First-principles data

At the ωB97M-V//r2SCAN+rVV10 level, the etch step *GaCl2 + *N + HF(g) + HF(g) → *GaCl2-F + *N-H + HF(g) (HF splitting its H-F bond over GaCl2 and N, with a second HF as the proton's relay) on GaN(0001), with three Cl for every four top Ga atoms (1.05 nm² cell) (remark: not checked against measurements; a higher saddle may lie on the way; other bonds change too; the polar slab has an unscreened field; the product isn't quite the equation's; the saddle covers only a later part of the step; the saddle covers only part of the step) shows an energy barrier of the back reaction from an intermediate of 0.84 eV.

At the rev-vdW-DF2//r2SCAN+rVV10 level, the etch step (*Si)SiCl3 → *SiCl + SiCl2(g) (SiCl2 leaving; once the site has reacted with 2 HCl) on Si(111) with one Cl on each top Si atom (1.15 nm² supercell) (remark: r2SCAN+rVV10 missed its lab check on barriers; includes the strain of a crowded layer; its electronic state is in doubt) shows an energy barrier of the back reaction from an intermediate of 0.26 eV and a maximum energy climb along the path through desorption, from any state to a later one of 0.31 eV.

At the HISS level, N-vacancy defect near the interface between Si3N4 and Si(001) (0.1 Å into the Si from interface 1, total charge +2, reaction: H in the N vacancy → the vacancy + H on a nearby anion) (remark: one path at one site in one model; the products have a lower arrangement; not checked against measurements) shows a reverse energy barrier of 1.43 eV and a reaction energy, ΔE of 1.22 eV.

At the r2SCAN level, V_N near the interface of coherently strained Al0.25Ga0.75N on GaN(0001) (1.0 Å into the Al0.25Ga0.75N from interface 1, the Ga face, (0001), of GaN against Al0.25Ga0.75N, total charge +2, reaction: H in the N vacancy → the vacancy + H on a nearby anion) (remark: one path at one site in one model; the products have a lower arrangement; not checked against measurements) shows a reverse energy barrier of 0.75 eV and a reaction energy, ΔE of 1.54 eV.

At the RPBE level, an O vacancy near the interface of amorphous Al2O3 on the (001) surface of bixbyite In2O3 (7.2 Å into the bixbyite In2O3 from interface 2, total charge 0, reaction: the O vacancy + H2 → 2 H on its cations) (remark: one path at one site in one model; an end point may not be fully relaxed; not checked against measurements) shows a reverse energy barrier of 1.11 eV.

At the r2SCAN+rVV10 level, the etch step *IrF + *F → IrF2(g) (the Ir is an adatom, and takes F from the terrace) on Ir(111) whose terrace holds 3.9 F atoms per nm² (1.02 nm² supercell) (remark: not checked against measurements; a higher saddle may lie on the way; a structure isn't fully relaxed; the product is barely a minimum) shows a reverse activation barrier relative to the adsorbed products of 0.02 eV.

At the r2SCAN+rVV10 level, a gallium dangling bond back-bonded to three nitrogen atoms near the interface of Si3N4 on polar GaN faces (0.6 Å into the GaN from interface 1, the Ga face, (0001), of GaN against Si3N4, total charge 0, reaction: Ga• + H2 → Ga-H + H) (remark: one path at one site in one model; a route with other bond changes is lower; the released atom ends up bonded, not free; an end point may not be fully relaxed; not checked against measurements) shows a reverse energy barrier of 0.30 eV.

At the RPBE//r2SCAN+rVV10 level, the etch step *MoF4 + *F → MoF5(g) (the Mo is an adatom, and takes F from the terrace) on Mo(110) whose terrace holds 8.0 F atoms per nm² (1.12 nm² supercell) (remark: not checked against measurements; a higher saddle may lie on the way; the product is barely a minimum) shows a reverse activation barrier relative to the adsorbed products of -0.03 eV.

According to LC-ωPBE, a Si dangling bond (backed by three Si) near the interface of SiO2 on Si(001) (0.7 Å into the Si from interface 2, total charge 0, reaction: Si• + H2 → Si-H + H) (remark: one path at one site in one model; the released atom ends up bonded, not free; an end point may not be fully relaxed; more than one step, with one saddle converged; the path dips below its end; the same calculation in HSE06 missed its lab check) has a reverse energy barrier of 0.96 eV.

At the RPBE//r2SCAN+rVV10 level, the reaction SiH3* + H* → SiH2* + H2(g) (elimination from an adsorbed fragment; the group's H leaves with the other site's H) at the two atoms of one dimer (Ge-SiH3 and Ge-H) on otherwise H-covered Ge(001)-2×1 (2.56 nm² cell) (remark: not checked against measurements; a spin crossing wasn't calculated; the path's product lies well above the lowest) shows an Ea,rev (from adsorbed products) of 0.07 eV.

According to HSE06-D3(BJ)//r2SCAN+rVV10 with a CCSD(T) cluster correction, the etch step (*O)SiF3 + HCOOH(g) → *OH + SiF3(OCHO)(g) (HCOOH breaking the last Si-O back bond; once the site has reacted with 2 HF) on amorphous SiO2 with 4.1 OH per nm² (at the Si that starts bonded to F at 1.56, F at 1.57, F at 1.57 and O at 1.60 Å, whose 1.60 Å bond breaks, 1.45 nm² cell) (remark: r2SCAN+rVV10 missed its lab check on barriers; a higher saddle may lie on the way; one patch of a glass that a learned potential made; one site of one small amorphous model; the saddle covers only a later part of the step; the saddle covers only part of the step; the surface is metastable, as it has a lower form) has an Ea,rev (from adsorbed products) of 0.16 eV.

At the r2SCAN level, an As dangling bond (backed by two Ga and one As) near the interface of Al2O3 on As-terminated GaAs(001) (1.6 Å into the GaAs from interface 2, the lower As-terminated (001) face of GaAs against Al2O3, total charge 0, reaction: As• + H2 → As-H + H) (remark: one path at one site in one model; the bonds that change differ from those named; the released atom ends up bonded, not free; not checked against measurements) shows a reverse energy barrier of 0.24 eV.

According to r2SCAN, an O vacancy near the interface of amorphous HfO2 on amorphous In3GaZn2O8 (0.5 Å into the amorphous In3GaZn2O8 from interface 2, total charge +1, reaction: H in the O vacancy → the vacancy + H on a nearby anion) (remark: one path at one site in one model; may include a change elsewhere in the stack; the products have a lower arrangement; not checked against measurements) has a reverse energy barrier of 0.33 eV and a reaction energy, ΔE of 1.06 eV.

According to HISS, a regular Si-O bond near the interface of amorphous SiO2 on amorphous InGaZnO4 (0.1 Å into the amorphous InGaZnO4 from interface 2, total charge 0, reaction: Si-O + H2 → Si-H + H-O) (remark: one path at one site in one model; an end point may not be fully relaxed; more than one step, with one saddle converged; the path dips below its end; the products have a lower arrangement; not checked against measurements) has a reverse energy barrier of 0.52 eV.

At the HISS level, oxygen vacancy near the a-HfO2/a-InGaZnO4 interface (2.0 Å into the amorphous InGaZnO4 from interface 2, total charge +1, reaction: H in the O vacancy → the vacancy + H on a nearby anion) (remark: one path at one site in one model; not checked against measurements) shows a reverse energy barrier of 1.63 eV.

According to HSE06, a trivalent germanium center back-bonded to three silicon atoms near the SiO2/Si0.75Ge0.25(001) interface (relaxed Si0.75Ge0.25) (0.5 Å into the Si0.75Ge0.25 from interface 2, total charge +1, reaction: Ge-H + H in a bond of the channel → bare Ge + H2) (remark: one path at one site in one model; this method missed its lab check) has a reverse energy barrier of 0.78 eV.

At the r2SCAN+rVV10 level, a Si dangling bond (backed by three Si, a model of the Pb1 centre) near the interface of Si4O5N2/Si(001) (1.0 Å into the Si from interface 2, total charge 0, reaction: Si-H + H2O → Si-OH + H2) (remark: one path at one site in one model; the bonds that change differ from those named; the products have a lower arrangement; not checked against measurements) shows a reverse energy barrier of 1.46 eV and a reaction energy, ΔE of 0.63 eV.

According to RPBE//r2SCAN+rVV10, the reaction BH* → B* + H* (decomposition of an adsorbed fragment; the group's H moves to a surface Ge atom that is two bonds from its site) bridging the two atoms of one dimer (Ge and Ge) on otherwise clean Si(001)-2×1, with its top layer of Ge (2.36 nm² cell) (remark: r2SCAN+rVV10 missed its lab check on barriers; other bonds change too) has a barrier for the reverse reaction of 1.51 eV.

According to rev-vdW-DF2//r2SCAN+rVV10, the ligand transfer Cl* + BBr3 → Br* + BClBr2, which hands Br to a top Hf atom (originally bonded to 4 O and 3 Cl) on chlorinated (-111) facet of m-HfO2 carrying 9.2 Cl per square nanometre (1.31 nm² supercell) (remark: r2SCAN+rVV10 missed its lab check on barriers; a far lower form of the product probably exists; a lower path may exist; includes the strain of a crowded layer) has a reverse activation barrier relative to the adsorbed products of 1.42 eV.

At the r2SCAN+rVV10 level, the etch step (*N)2(*NH)SiBr + HF(g) + H2O(g) → (*N)2SiBrF···*NH2 + H2O(g) (HF adding across the Si-N back bond (to *NH), with H2O as the proton's relay) on β-Si3N4(0001) slab capped with 6.0 NH2/nm² and 6.0 NH/nm² (cell area 1.50 nm²) (remark: this method missed its lab check on barriers; other bonds change too; the product isn't quite the equation's) shows an Ea,rev (from adsorbed products) of 2.29 eV.

According to r2SCAN, an Ga3≡As• dangling bond near the HfO2/GaAs(110) interface (1.2 Å into the GaAs from interface 2, the lower (110) face of GaAs against HfO2, total charge +1, reaction: As-H + H in a bond of the channel → bare As + H2) (remark: one path at one site in one model; the bonds that change differ from those named; the H2 is bound to the site; the end is hardly a minimum; the products have a lower arrangement; a lower spin state wasn't relaxed; not checked against measurements) has a reverse energy barrier of 0.05 eV and a reaction energy, ΔE of 1.62 eV.

According to HISS, a missing oxygen atom near the interface of o-Hf0.5Zr0.5O2(100) on a-SiO2 (0.3 Å into the orthorhombic Hf0.5Zr0.5O2 from interface 1, total charge 0, reaction: the O vacancy + H2 → 2 H on its cations) (remark: one path at one site in one model; the bonds that change differ from those named; not checked against measurements) has a reverse energy barrier of 1.84 eV.

At the HISS level, an O vacancy near the a-Al2O3/ZnO(11-20) interface (2.3 Å into the ZnO from interface 1, total charge +1, reaction: H in the O vacancy → the vacancy + H on a nearby anion) (remark: one path at one site in one model; the products have a lower arrangement; not checked against measurements) shows a reverse energy barrier of 0.56 eV and a reaction energy, ΔE of 1.27 eV.

At the rev-vdW-DF2//r2SCAN+rVV10 level, the reaction SiH4(g) → SiH3* + H* (dissociative adsorption) at two neighbouring atoms of a step's edge (bare Si and bare Si) on otherwise H-covered 4H-SiC(000-1) with bilayer steps (2.62 nm² cell) (remark: r2SCAN+rVV10 missed its lab check on barriers; a barrierless path may exist; a spin crossing wasn't calculated; its electronic state is in doubt) shows a barrier for the reverse reaction of 2.60 eV.

According to r2SCAN+rVV10, near-interface Si dangling bond (back bonds: 2 Si, 1 O) in a HfO2/SiO2/Si(001) stack (0.5 Å into the Si from interface 4, the lower (001) face of Si against SiO2, total charge 0, reaction: Si-H + H2S → Si-SH + H2) (remark: one path at one site in one model; the products have a lower arrangement; not checked against measurements) has a reverse energy barrier of 1.01 eV and a reaction energy, ΔE of 0.54 eV.

According to RPBE//r2SCAN+rVV10, the etch step *OH + *OH → *O + H2O(g) (H2O forming from OH and a neighbouring OH; once the site has reacted with 2 HBr) on uncovered monoclinic ZrO2 (-111) (1.33 nm² supercell) (remark: not checked against measurements; a higher saddle may lie on the way; the initial surface may have a lower form; the saddle covers only a later part of the step; the saddle covers only part of the step) has a reverse activation barrier relative to the adsorbed products of 0.59 eV.

According to HSE06-D3(BJ)//r2SCAN+rVV10, the etch step *OH + *OH → *O + H2O(g) (H2O forming from OH and a neighbouring OH; once the site has reacted with 2 HF) on (100) face of MgO with no preadsorbed species (cell area 1.41 nm²) (remark: not checked against measurements; a higher saddle may lie on the way; the initial surface may have a lower form; the saddle covers only a later part of the step; the saddle covers only part of the step) has an Ea,rev (from adsorbed products) of 0.64 eV.

According to HSE06, an As dangling bond (backed by one As, one Ga and one In) near the interface of Al2O3 on As-terminated In0.5Ga0.5As(001) (1.3 Å into the In0.5Ga0.5As from interface 1, the upper As-terminated (001) face of In0.5Ga0.5As against Al2O3, total charge +1, reaction: As-H + H on an anion → bare As + H2) (remark: one path at one site in one model; not checked against measurements) has a reverse energy barrier of 1.20 eV.

At the r2SCAN level, a Ge2Si≡Si• center near the interface of HfO2/SiO2 with Si0.75Ge0.25(001) coherently strained to Si (0.6 Å into the Si0.75Ge0.25 from interface 4, the lower (001) face of Si0.75Ge0.25 against SiO2, total charge 0, reaction: Si-H + NH3 → Si-NH2 + H2) (remark: one path at one site in one model; the bonds that change differ from those named; an end point may not be fully relaxed; more than one step, with one saddle converged; the path dips below its end; not checked against measurements) shows a reverse energy barrier of 0.94 eV.

According to rev-vdW-DF2//r2SCAN+rVV10, the etch step *Al + *OH + HF(g) → *Al-F + H2O(g) (HF turning OH into H2O; once the site has reacted with 1 HF) on bare alpha-Al2O3(0001) (1.37 nm² supercell) (remark: not checked against measurements; a barrierless path may exist; a higher saddle may lie on the way; a lower path may exist; a surface atom is also pulled from its site; the saddle covers only a later part of the step; the saddle covers only part of the step) has a reverse activation barrier relative to the adsorbed products of 0.78 eV.

According to rev-vdW-DF2//r2SCAN+rVV10, the ligand transfer F* + AlCl(CH3)2 → Cl* + AlF(CH3)2, which hands Cl to a top Ga atom (originally bonded to 3 F and 2 O; already with 2 Cl in place of as many F) on surface-fluorinated β-Ga2O3(010), 11.6 F nm⁻² (1.37 nm² supercell) (remark: r2SCAN+rVV10 missed its lab check on barriers; a higher saddle may lie on the way; other bonds change too; the surface is metastable, as it has a lower form) has a reverse activation barrier relative to the adsorbed products of 0.33 eV.

At the RPBE//r2SCAN+rVV10 level, the ligand transfer F* + BCl3 → Cl* + BFCl2, which hands Cl to the added Al atom (originally bonded to 5 F; already with 2 Cl in place of as many F) on α-AlF3(01-12) with an added AlF3 monomer (1.92 nm² supercell) (remark: r2SCAN+rVV10 missed its lab check on barriers; a higher saddle may lie on the way; other bonds change too; the barrier may be largely the molecule's release from another site) shows a reverse activation barrier relative to the adsorbed products of 0.50 eV.